Simulation summary

Q: What does DFT (r2SCAN) give for an O atom (bonded to 1 In and 3 Zn; 3.02 Å from the defect) at an O vacancy (charge 0; the missing O was bonded to 1 In and 2 Zn; nearest metals Zn at 1.4 Å, Zn at 1.7 Å, In at 1.9 Å, Zn at 3.4 Å and Zn at 3.5 Å) in amorphous In-Zn oxide (In:Zn = 1:1) (remark: such values missed their lab check; a learned potential made the glass)?
A: The ¹⁷O quadrupolar coupling constant C_Q is -2.23 MHz and the asymmetry parameter η of the electric field gradient tensor is 0.70.

Q: What does HSE06 on r2SCAN geometries give for an O atom (bonded to 1 In and 2 Ga; 3.16 Å from the defect) at interstitial H (charge +1; as a hydroxyl; nearest metals In at 2.4 Å, Ga at 2.4 Å, Ga at 2.5 Å, In at 2.6 Å and In at 3.8 Å) in amorphous In-Ga-O with In:Ga = 1:1 (remark: such values missed their lab check; a learned potential made the glass)?
A: The ¹⁷O quadrupolar coupling constant C_Q is 3.91 MHz.

Q: What does DFT (r2SCAN) give for an O atom (bonded to 3 In and 1 Ga; 3.86 Å from the defect) at interstitial H (charge +1; as a hydroxyl; nearest metals Ga at 2.5 Å, In at 2.7 Å, Zn at 2.8 Å, Ga at 3.1 Å and In at 3.1 Å) in a-In–Ga–Zn–O with cation ratio In:Ga:Zn = 3:2:1 (remark: such values missed their lab check; a learned potential made the glass; includes a lasting rearrangement of the glass)?
A: The ¹⁷O quadrupolar coupling constant C_Q is 3.21 MHz and the asymmetry parameter η of the electric field gradient tensor is 0.58.

Q: What does HSE06 on r2SCAN geometries give for an O atom (neighbours Zn at 1.98 Å (which has 4 O), In at 2.22 Å (5 O), In at 2.27 Å (6 O), In at 2.29 Å (5 O); 2.83 Å from the defect) at interstitial H (charge -1; as H on metal; nearest metals In at 1.7 Å, In at 2.5 Å, In at 3.1 Å, In at 3.3 Å and In at 3.4 Å) in amorphous In-Zn-O with In:Zn = 5:1 (remark: such values missed their lab check; a learned potential made the glass; usually not the lowest form at this charge; includes a lasting rearrangement of the glass)?
A: The ¹⁷O quadrupolar coupling constant C_Q is 3.93 MHz and the asymmetry parameter η of the electric field gradient tensor is 0.35.

Q: What does LAK on r2SCAN geometries give for an O atom (bonded to 1 In, 1 Ga and 1 Zn; 2.31 Å from the defect) at interstitial H (charge +1; as a hydroxyl; nearest metals In at 2.6 Å, In at 2.7 Å, In at 2.7 Å, Zn at 2.9 Å and Ga at 2.9 Å) in a-In–Ga–Zn–O with cation ratio In:Ga:Zn = 5:1:6 (remark: such values missed their lab check; a learned potential made the glass; includes a lasting rearrangement of the glass)?
A: The ¹⁷O quadrupolar coupling constant C_Q is 3.88 MHz.

Q: What does DFT (r2SCAN) give for an O atom (bonded to 3 In; 3.65 Å from the defect) at interstitial H (charge -1; as a hydroxyl; nearest metals Zn at 2.6 Å, Ga at 2.7 Å, In at 2.7 Å, In at 2.7 Å and Zn at 3.1 Å) in a-In–Ga–Zn–O with cation ratio In:Ga:Zn = 2:1:1 (remark: such values missed their lab check; a learned potential made the glass; it may ionize in a larger cell; metals trap two of the electrons, and in HSE06 such forms are almost never as stable as charge +1)?
A: The ¹⁷O quadrupolar coupling constant C_Q is 4.09 MHz and the asymmetry parameter η of the electric field gradient tensor is 0.62.

Q: What does LAK on r2SCAN geometries give for an O atom (bonded to 1 In and 2 Ga; 2.98 Å from the defect) at interstitial H (charge -1; as a hydroxyl; nearest metals Ga at 2.2 Å, Ga at 2.3 Å, In at 2.7 Å, Ga at 3.3 Å and Ga at 3.6 Å) in amorphous In-Ga oxide (In:Ga = 1:5) (remark: such values missed their lab check; a learned potential made the glass; the structure isn't a minimum in HSE06; it may ionize in a larger cell; metals trap two of the electrons, and in HSE06 such forms are almost never as stable as charge +1)?
A: The ¹⁷O quadrupolar coupling constant C_Q is 4.77 MHz.

Task: estimate the LAK on r2SCAN geometries result for an O atom (bonded to 1 Ga and 2 Zn; to 1 Ga and 3 Zn without the defect; 2.63 Å from the defect) at interstitial H (charge -1; as a hydroxyl; nearest metals Ga at 2.4 Å, Ga at 2.6 Å, Ga at 2.6 Å, Zn at 2.7 Å and Zn at 2.8 Å) in a-In–Ga–Zn–O with cation ratio In:Ga:Zn = 1:1:4 (remark: such values missed their lab check; a learned potential made the glass; it may ionize in a larger cell; metals trap two of the electrons, and in HSE06 such forms are almost never as stable as charge +1; includes a lasting rearrangement of the glass).
Answer: ¹⁷O quadrupolar coupling constant C_Q 3.59 MHz

Q: What does HSE06 on r2SCAN geometries give for an O atom (bonded to 1 Ga and 2 Zn at 1.83 to 1.98 Å) in amorphous Ga-Zn-O with Ga:Zn = 1:1 (defect-free quenched configuration #3) (remark: such values missed their lab check; a learned potential made the glass)?
A: The ¹⁷O quadrupolar coupling constant C_Q is 3.28 MHz.

Q: What does LAK on r2SCAN geometries give for an O atom (bonded to 2 In and 1 Ga; to 3 In and 1 Ga without the defect; 2.39 Å from the defect) at interstitial H (charge -1; as a hydroxyl; nearest metals In at 2.5 Å, Zn at 2.7 Å, Zn at 2.7 Å, In at 3.6 Å and Ga at 3.6 Å) in amorphous InGaZnO4 of low density (4.75 g/cm³) (remark: such values missed their lab check; a learned potential made the glass; metals trap two of the electrons, and in HSE06 such forms are almost never as stable as charge +1; the sign means little, as η is near 1)?
A: The ¹⁷O quadrupolar coupling constant C_Q is -3.15 MHz.

Q: What does LAK on r2SCAN geometries give for an O atom (bonded to 2 In and 1 Ga; 2.62 Å from the defect) at an O vacancy with one H 3.9 Å away (charge -1; as H on metal; the missing O was bonded to 1 In, 2 Ga and 1 Zn; the metals nearest to the vacant site are Ga at 1.8 Å, In at 2.0 Å, In at 2.2 Å, Zn at 2.5 Å and In at 3.2 Å) in a-In–Ga–Zn–O with cation ratio In:Ga:Zn = 1:2:1 (remark: such values missed their lab check; a learned potential made the glass; the structure isn't a minimum in HSE06; metals trap two of the electrons, and in HSE06 such forms are almost never as stable as charge +1)?
A: The ¹⁷O quadrupolar coupling constant C_Q is 4.39 MHz.

Q: What does DFT (r2SCAN) give for an O atom (bonded to 2 In and 1 Zn at 1.92 to 2.14 Å) in a-In–Ga–Zn–O with cation ratio In:Ga:Zn = 2:1:2 (defect-free quenched configuration #6) (remark: such values missed their lab check; a learned potential made the glass)?
A: The ¹⁷O quadrupolar coupling constant C_Q is 4.50 MHz and the asymmetry parameter η of the electric field gradient tensor is 0.33.

Task: estimate the LAK on r2SCAN geometries result for an O atom (bonded to 4 In; 3.96 Å from the defect) at an O vacancy holding two H (charge 0; as two H on metals; the missing O was bonded to 4 In; nearest metals In at 2.1 Å, In at 2.2 Å, In at 2.4 Å, In at 2.9 Å and In at 3.9 Å) in amorphous In₂O₃ (a-In₂O₃) (remark: such values missed their lab check; a learned potential made the glass).
Answer: ¹⁷O quadrupolar coupling constant C_Q 2.01 MHz

Task: estimate the LAK on r2SCAN geometries result for an O atom (bonded to 2 Ga and 1 Zn; 3.91 Å from the defect) at interstitial H (charge +1; as a hydroxyl; nearest metals Ga at 2.3 Å, Ga at 2.4 Å, Ga at 2.7 Å, Ga at 3.0 Å and Ga at 3.0 Å) in a-In–Ga–Zn–O with cation ratio In:Ga:Zn = 1:4:1 (remark: such values missed their lab check; a learned potential made the glass).
Answer: ¹⁷O quadrupolar coupling constant C_Q 4.07 MHz

Task: estimate the HSE06 on r2SCAN geometries result for an O atom (bonded to 4 In; 2.58 Å from the defect) at an O vacancy with one H 3.7 Å away (charge -1; as H on metal; the missing O was bonded to 2 In and 1 Ga; the metals nearest to the vacant site are In at 2.0 Å, In at 2.0 Å, In at 3.4 Å, In at 3.4 Å and In at 3.5 Å) in amorphous In-Ga-O with In:Ga = 3:1 (remark: such values missed their lab check; a learned potential made the glass; metals trap two of the electrons, and in HSE06 such forms are almost never as stable as charge +1).
Answer: ¹⁷O quadrupolar coupling constant C_Q -2.04 MHz

Task: estimate the DFT (r2SCAN) result for an O atom (bonded to 2 In and 1 Zn; 2.57 Å from the defect) at interstitial H (charge -1; as H on metal; nearest metals Ga at 1.7 Å, Zn at 1.8 Å, Ga at 2.7 Å, Ga at 3.1 Å and In at 3.2 Å) in amorphous In-Ga-Zn oxide (In:Ga:Zn = 2:3:1) (remark: such values missed their lab check; a learned potential made the glass; usually not the lowest form at this charge; the sign means little, as η is near 1).
Answer: ¹⁷O quadrupolar coupling constant C_Q 2.61 MHz and asymmetry parameter η of the electric field gradient tensor 0.96